DFT-r2SCAN predicts that cobalt-silicon-boron glass (62 at.% Co, 10 at.% Si and 28 at.% B) (remark: a learned potential made the glass) has a harmonic phonon specific heat at 100 K of 0.214 kJ/(kg K), a harmonic phonon specific heat at 150 K of 0.325 kJ/(kg K), a harmonic phonon specific heat at 200 K of 0.399 kJ/(kg K), a harmonic phonon specific heat at 250 K of 0.449 kJ/(kg K), a harmonic phonon specific heat at 300 K of 0.482 kJ/(kg K) and a harmonic phonon specific heat at 400 K of 0.522 kJ/(kg K). r²SCAN+rVV10 gives amorphous Al64Na26Si10 oxide (remark: a learned potential made the glass) a harmonic phonon specific heat at 100 K of 0.303 kJ/(kg K), a harmonic phonon specific heat at 150 K of 0.476 kJ/(kg K), a harmonic phonon specific heat at 200 K of 0.618 kJ/(kg K), a harmonic phonon specific heat at 250 K of 0.732 kJ/(kg K), a harmonic phonon specific heat at 300 K of 0.823 kJ/(kg K) and a harmonic phonon specific heat at 400 K of 0.950 kJ/(kg K). r²SCAN+rVV10 gives amorphous Zn30.4Sn13O56.5 (remark: a learned potential made the glass) a harmonic phonon specific heat at 100 K of 0.202 kJ/(kg K), a harmonic phonon specific heat at 150 K of 0.291 kJ/(kg K), a harmonic phonon specific heat at 200 K of 0.359 kJ/(kg K), a harmonic phonon specific heat at 250 K of 0.408 kJ/(kg K), a harmonic phonon specific heat at 300 K of 0.443 kJ/(kg K) and a harmonic phonon specific heat at 400 K of 0.486 kJ/(kg K). r²SCAN+rVV10 gives amorphous La30.5Sr11.9O57.6 (remark: a learned potential made the glass) a harmonic phonon specific heat at 100 K of 0.189 kJ/(kg K), a harmonic phonon specific heat at 150 K of 0.260 kJ/(kg K), a harmonic phonon specific heat at 200 K of 0.305 kJ/(kg K), a harmonic phonon specific heat at 250 K of 0.333 kJ/(kg K), a harmonic phonon specific heat at 300 K of 0.351 kJ/(kg K) and a harmonic phonon specific heat at 400 K of 0.371 kJ/(kg K). DFT-r2SCAN gives amorphous iron-boron-phosphorus (56 at.% Fe, 20 at.% B and 24 at.% P) (remark: a learned potential made the glass) a harmonic phonon specific heat at 500 K of 0.567 kJ/(kg K) and a harmonic phonon specific heat at 600 K of 0.579 kJ/(kg K). r²SCAN+rVV10 predicts that amorphous SiN0.087 (2.439 g/cc) (remark: a learned potential made the glass) has a harmonic phonon specific heat at 100 K of 0.283 kJ/(kg K), a harmonic phonon specific heat at 150 K of 0.446 kJ/(kg K), a harmonic phonon specific heat at 200 K of 0.571 kJ/(kg K), a harmonic phonon specific heat at 250 K of 0.659 kJ/(kg K), a harmonic phonon specific heat at 300 K of 0.720 kJ/(kg K) and a harmonic phonon specific heat at 400 K of 0.796 kJ/(kg K). r²SCAN+rVV10 predicts that amorphous Sn26.7Hf6.7O66.7 (remark: a learned potential made the glass) has a harmonic phonon specific heat at 500 K of 0.409 kJ/(kg K) and a harmonic phonon specific heat at 600 K of 0.423 kJ/(kg K). r²SCAN+rVV10 gives amorphous Ga26.4In11Zn3.3O59.3 (remark: a learned potential made the glass) a harmonic phonon specific heat at 500 K of 0.523 kJ/(kg K) and a harmonic phonon specific heat at 600 K of 0.540 kJ/(kg K). r²SCAN+rVV10 gives amorphous Sn21.4Zn14.5Zr2.3O61.8 (remark: a learned potential made the glass) a harmonic phonon specific heat at 100 K of 0.177 kJ/(kg K), a harmonic phonon specific heat at 150 K of 0.261 kJ/(kg K), a harmonic phonon specific heat at 200 K of 0.327 kJ/(kg K), a harmonic phonon specific heat at 250 K of 0.375 kJ/(kg K), a harmonic phonon specific heat at 300 K of 0.410 kJ/(kg K) and a harmonic phonon specific heat at 400 K of 0.454 kJ/(kg K). r²SCAN+rVV10 gives amorphous arsenic-tellurium-selenium (6 at.% As, 7 at.% Te and 87 at.% Se) (remark: a learned potential made the glass) a harmonic phonon specific heat at 100 K of 0.224 kJ/(kg K), a harmonic phonon specific heat at 150 K of 0.259 kJ/(kg K), a harmonic phonon specific heat at 200 K of 0.276 kJ/(kg K), a harmonic phonon specific heat at 250 K of 0.285 kJ/(kg K), a harmonic phonon specific heat at 300 K of 0.291 kJ/(kg K) and a harmonic phonon specific heat at 400 K of 0.296 kJ/(kg K). r²SCAN+rVV10 predicts that amorphous Hf24.3La15.5O36.7N23.5 (remark: a learned potential made the glass) has a harmonic phonon specific heat at 500 K of 0.307 kJ/(kg K) and a harmonic phonon specific heat at 600 K of 0.315 kJ/(kg K). r²SCAN+rVV10 predicts that amorphous Ta16.5Bi14.9Ge1.7O66.9 (remark: a learned potential made the glass) has a harmonic phonon specific heat at 500 K of 0.308 kJ/(kg K) and a harmonic phonon specific heat at 600 K of 0.317 kJ/(kg K). r²SCAN+rVV10 gives amorphous Si19.8Al16.2O64 (remark: a learned potential made the glass) a harmonic phonon specific heat at 100 K of 0.252 kJ/(kg K), a harmonic phonon specific heat at 150 K of 0.412 kJ/(kg K), a harmonic phonon specific heat at 200 K of 0.549 kJ/(kg K), a harmonic phonon specific heat at 250 K of 0.663 kJ/(kg K), a harmonic phonon specific heat at 300 K of 0.758 kJ/(kg K) and a harmonic phonon specific heat at 400 K of 0.897 kJ/(kg K). DFT-r2SCAN gives TiZr glass (remark: a learned potential made the glass) a harmonic phonon specific heat at 500 K of 0.352 kJ/(kg K) and a harmonic phonon specific heat at 600 K of 0.354 kJ/(kg K). r²SCAN+rVV10 predicts that amorphous SiB0.354C0.5N0.229 (2.721 g/cc) (remark: a learned potential made the glass) has a harmonic phonon specific heat at 100 K of 0.207 kJ/(kg K), a harmonic phonon specific heat at 150 K of 0.382 kJ/(kg K), a harmonic phonon specific heat at 200 K of 0.539 kJ/(kg K), a harmonic phonon specific heat at 250 K of 0.670 kJ/(kg K), a harmonic phonon specific heat at 300 K of 0.776 kJ/(kg K) and a harmonic phonon specific heat at 400 K of 0.928 kJ/(kg K). r²SCAN+rVV10 predicts that amorphous arsenic-tellurium-selenium (42 at.% As, 23 at.% Te and 35 at.% Se) (remark: a learned potential made the glass) has a harmonic phonon specific heat at 500 K of 0.278 kJ/(kg K) and a harmonic phonon specific heat at 600 K of 0.279 kJ/(kg K). r²SCAN+rVV10 gives amorphous Zn21.4Sn11.7Ga8.8O58.1 (remark: a learned potential made the glass) a harmonic phonon specific heat at 100 K of 0.199 kJ/(kg K), a harmonic phonon specific heat at 150 K of 0.289 kJ/(kg K), a harmonic phonon specific heat at 200 K of 0.358 kJ/(kg K), a harmonic phonon specific heat at 250 K of 0.409 kJ/(kg K), a harmonic phonon specific heat at 300 K of 0.446 kJ/(kg K) and a harmonic phonon specific heat at 400 K of 0.492 kJ/(kg K). r²SCAN+rVV10 predicts that amorphous Nb60Hf33Te7 oxide (remark: a learned potential made the glass) has a harmonic phonon specific heat at 100 K of 0.162 kJ/(kg K), a harmonic phonon specific heat at 150 K of 0.241 kJ/(kg K), a harmonic phonon specific heat at 200 K of 0.303 kJ/(kg K), a harmonic phonon specific heat at 250 K of 0.348 kJ/(kg K), a harmonic phonon specific heat at 300 K of 0.383 kJ/(kg K) and a harmonic phonon specific heat at 400 K of 0.427 kJ/(kg K). r²SCAN+rVV10 gives amorphous Si70N13O9H8 at 2.172 g/cm³ (remark: a learned potential made the glass) a harmonic phonon specific heat at 500 K of 0.920 kJ/(kg K) and a harmonic phonon specific heat at 600 K of 0.959 kJ/(kg K). r²SCAN+rVV10 gives amorphous Al30.2Si12.9O28.4N28.4 (remark: a learned potential made the glass) a harmonic phonon specific heat at 100 K of 0.201 kJ/(kg K), a harmonic phonon specific heat at 150 K of 0.368 kJ/(kg K), a harmonic phonon specific heat at 200 K of 0.519 kJ/(kg K), a harmonic phonon specific heat at 250 K of 0.647 kJ/(kg K), a harmonic phonon specific heat at 300 K of 0.751 kJ/(kg K) and a harmonic phonon specific heat at 400 K of 0.900 kJ/(kg K). r²SCAN+rVV10 gives amorphous Al34.3Ba10.4B2.4O28.1N24.9 (remark: a learned potential made the glass) a harmonic phonon specific heat at 500 K of 0.665 kJ/(kg K) and a harmonic phonon specific heat at 600 K of 0.697 kJ/(kg K). r²SCAN+rVV10 gives amorphous Si24.3Al10.9O64.9 (remark: a learned potential made the glass; the cells have voids) a harmonic phonon specific heat at 100 K of 0.263 kJ/(kg K), a harmonic phonon specific heat at 150 K of 0.419 kJ/(kg K), a harmonic phonon specific heat at 200 K of 0.550 kJ/(kg K), a harmonic phonon specific heat at 250 K of 0.660 kJ/(kg K), a harmonic phonon specific heat at 300 K of 0.752 kJ/(kg K) and a harmonic phonon specific heat at 400 K of 0.890 kJ/(kg K). DFT-r2SCAN gives amorphous Co53Hf18Ni17Fe12 (remark: a learned potential made the glass) a harmonic phonon specific heat at 100 K of 0.185 kJ/(kg K), a harmonic phonon specific heat at 150 K of 0.240 kJ/(kg K), a harmonic phonon specific heat at 200 K of 0.267 kJ/(kg K), a harmonic phonon specific heat at 250 K of 0.282 kJ/(kg K), a harmonic phonon specific heat at 300 K of 0.290 kJ/(kg K) and a harmonic phonon specific heat at 400 K of 0.299 kJ/(kg K). r²SCAN+rVV10 gives amorphous Ge27Te36Se27S10 (remark: a learned potential made the glass) a harmonic phonon specific heat at 100 K of 0.195 kJ/(kg K), a harmonic phonon specific heat at 150 K of 0.230 kJ/(kg K), a harmonic phonon specific heat at 200 K of 0.247 kJ/(kg K), a harmonic phonon specific heat at 250 K of 0.257 kJ/(kg K), a harmonic phonon specific heat at 300 K of 0.262 kJ/(kg K) and a harmonic phonon specific heat at 400 K of 0.268 kJ/(kg K). r²SCAN+rVV10 predicts that amorphous antimony-selenium-sulfur (5 at.% Sb, 61 at.% Se and 34 at.% S) (remark: a learned potential made the glass) has a harmonic phonon specific heat at 100 K of 0.253 kJ/(kg K), a harmonic phonon specific heat at 150 K of 0.303 kJ/(kg K), a harmonic phonon specific heat at 200 K of 0.330 kJ/(kg K), a harmonic phonon specific heat at 250 K of 0.346 kJ/(kg K), a harmonic phonon specific heat at 300 K of 0.356 kJ/(kg K) and a harmonic phonon specific heat at 400 K of 0.367 kJ/(kg K). r²SCAN+rVV10 gives amorphous Hf18.9Al13.9Ti2.9O64.3 (remark: a learned potential made the glass) a harmonic phonon specific heat at 500 K of 0.442 kJ/(kg K) and a harmonic phonon specific heat at 600 K of 0.460 kJ/(kg K). r²SCAN+rVV10 gives amorphous In57Hf24Zn12Ga7 oxide (remark: a learned potential made the glass) a harmonic phonon specific heat at 100 K of 0.156 kJ/(kg K), a harmonic phonon specific heat at 150 K of 0.226 kJ/(kg K), a harmonic phonon specific heat at 200 K of 0.278 kJ/(kg K), a harmonic phonon specific heat at 250 K of 0.317 kJ/(kg K), a harmonic phonon specific heat at 300 K of 0.344 kJ/(kg K) and a harmonic phonon specific heat at 400 K of 0.378 kJ/(kg K). r²SCAN+rVV10 gives amorphous Ta54Pb25Zr21 oxide (remark: a learned potential made the glass) a harmonic phonon specific heat at 500 K of 0.335 kJ/(kg K) and a harmonic phonon specific heat at 600 K of 0.346 kJ/(kg K). r²SCAN+rVV10 gives amorphous Zr31.4Y2.4O66.3 (remark: a learned potential made the glass) a harmonic phonon specific heat at 500 K of 0.541 kJ/(kg K) and a harmonic phonon specific heat at 600 K of 0.559 kJ/(kg K). r²SCAN+rVV10 gives amorphous germanium-antimony-tellurium (38.1 at.% Ge, 9.5 at.% Sb and 52.4 at.% Te) (remark: a learned potential made the glass) a harmonic phonon specific heat at 100 K of 0.189 kJ/(kg K), a harmonic phonon specific heat at 150 K of 0.211 kJ/(kg K), a harmonic phonon specific heat at 200 K of 0.221 kJ/(kg K), a harmonic phonon specific heat at 250 K of 0.226 kJ/(kg K), a harmonic phonon specific heat at 300 K of 0.228 kJ/(kg K) and a harmonic phonon specific heat at 400 K of 0.231 kJ/(kg K). r²SCAN+rVV10 gives amorphous Nb21.4Ta3.7W3.1O71.9 (remark: a learned potential made the glass; the cells have voids) a harmonic phonon specific heat at 100 K of 0.182 kJ/(kg K), a harmonic phonon specific heat at 150 K of 0.269 kJ/(kg K), a harmonic phonon specific heat at 200 K of 0.334 kJ/(kg K), a harmonic phonon specific heat at 250 K of 0.384 kJ/(kg K), a harmonic phonon specific heat at 300 K of 0.421 kJ/(kg K) and a harmonic phonon specific heat at 400 K of 0.471 kJ/(kg K). r²SCAN+rVV10 gives amorphous Zn19.5In8.5Ga7.2Si7.2O57.5 (remark: a learned potential made the glass) a harmonic phonon specific heat at 500 K of 0.566 kJ/(kg K) and a harmonic phonon specific heat at 600 K of 0.587 kJ/(kg K).